{"compound": "V5Pd7", "space_group": "C2/m", "system": "(100) surface, 4.1 Å film", "method": "PBEsol", "remark": "doubtful", "surface energy [J/m²]": 2.36}
{"compound": "TaO2", "space_group": "I41/a", "system": "(110) surface, 10.2 Å film", "method": "r²SCAN", "surface energy [J/m²]": 1.07}
{"compound": "orthorhombic HgZn3STe3", "space_group": "No. 38", "system": "(0 1 0) slab, 21.2 Å film", "method": "HSE06", "surface energy [J/m²]": 0.30}
{"compound": "K3F2Br", "space_group": "Immm", "system": "(100) surface, 6.4 Å film", "method": "HSE06", "surface energy [J/m²]": 0.29}
{"compound": "tetragonal LaZr2Ir2", "space_group": "No. 139", "system": "(1 0 0) slab, 9.0 Å film", "method": "r²SCAN+SOC", "remark": "doubtful: it includes the strain energy of another functional's geometry", "surface energy [J/m²]": 1.66}
{"compound": "orthorhombic Ga3Al2P3Sb2", "space_group": "No. 44", "system": "(1 0 0) slab, 6.1 Å film", "method": "PBEsol", "surface energy [J/m²]": 0.76}
{"compound": "CaZr4Zn5", "space_group": "P4/mmm", "system": "(101) surface, 6.6 Å film", "method": "PBEsol", "surface energy [J/m²]": 1.77}
{"compound": "rhombohedral V3AgS6", "space_group": "No. 148", "system": "(11-20) slab, 10.9 Å film", "method": "vdW-DF-cx", "remark": "doubtful: it includes the strain energy of another functional's geometry", "surface energy [J/m²]": 0.46}
{"compound": "orthorhombic LuCuO3", "space_group": "No. 62", "system": "(1 0 0) slab, 9.1 Å film", "method": "r²SCAN+D3(BJ)-ATM", "surface energy [J/m²]": 1.38}
{"compound": "monoclinic lanthanum diarsenide", "space_group": "No. 14", "system": "(0 0 1) slab, 20.3 Å film", "method": "r²SCAN", "surface energy [J/m²]": 1.00}
{"compound": "tetragonal Au6CuIn2", "space_group": "No. 136", "system": "(1 0 0) slab, 8.8 Å film", "method": "r²SCAN", "surface energy [J/m²]": 0.79}
{"compound": "La3PdGe3", "space_group": "Imm2", "system": "(100) surface, 10.6 Å film", "method": "PBEsol", "surface energy [J/m²]": 1.06}
{"compound": "tetragonal LaPd4Sn2", "space_group": "No. 140", "system": "(1 0 1) slab, 14.6 Å film", "method": "r²SCAN+D3(BJ)-ATM", "surface energy [J/m²]": 1.40}
{"compound": "tetragonal CaRh2Ge2", "space_group": "No. 139", "system": "(1 0 0) slab, 6.2 Å film", "method": "LDA", "remark": "doubtful: it includes the strain energy of another functional's geometry", "surface energy [J/m²]": 1.71}
{"compound": "monoclinic Pt5B2", "space_group": "No. 15", "system": "(1 1 0) slab, 9.0 Å film", "method": "HSE06", "remark": "doubtful: it includes the strain energy of another functional's geometry", "surface energy [J/m²]": 1.78}
{"compound": "tetragonal MnPd3Al4", "space_group": "No. 123", "system": "(1 1 0) slab, 8.4 Å film", "method": "HSE06", "remark": "doubtful: it includes the strain energy of another functional's geometry", "surface energy [J/m²]": 1.16}
{"compound": "Sc5Bi4Se", "space_group": "I4/mmm", "system": "(001) surface, 14.6 Å film", "method": "r²SCAN+SOC", "remark": "doubtful: it includes the strain energy of another functional's geometry", "surface energy [J/m²]": 0.54}
{"compound": "tetragonal Sc4FeGa3", "space_group": "No. 123", "system": "(1 1 0) slab, 4.5 Å film", "method": "r²SCAN", "surface energy [J/m²]": 1.37}
{"compound": "Au2Ag3Zn6", "space_group": "C2/m", "system": "(001) surface, 10.0 Å film", "method": "HSE06", "remark": "doubtful: it includes the strain energy of another functional's geometry", "surface energy [J/m²]": 0.83}
{"compound": "tetragonal PtGaSi", "space_group": "No. 129", "system": "(1 0 0) slab, 10.3 Å film", "method": "LDA", "remark": "doubtful: it includes the strain energy of another functional's geometry", "surface energy [J/m²]": 1.37}
{"compound": "tetragonal RhCo", "space_group": "No. 141", "system": "(1 1 0) slab, 7.7 Å film", "method": "MACE-MPA-0 (machine-learned potential)", "surface energy [J/m²]": 2.38}
{"compound": "cubic Ti2MoCu", "space_group": "No. 225", "system": "(1 1 0) slab, 4.3 Å film", "method": "rev-vdW-DF2", "remark": "doubtful: it includes the strain energy of another functional's geometry", "surface energy [J/m²]": 2.23}
{"compound": "orthorhombic Ti3Rh", "space_group": "No. 63", "system": "(0 0 1) slab, 4.4 Å film", "method": "r²SCAN+SOC", "remark": "doubtful: it includes the strain energy of another functional's geometry", "surface energy [J/m²]": 2.11}
{"compound": "orthorhombic TaNi5", "space_group": "No. 65", "system": "(1 0 0) slab, 7.2 Å film", "method": "HSE06", "remark": "doubtful: it includes the strain energy of another functional's geometry", "surface energy [J/m²]": 2.54}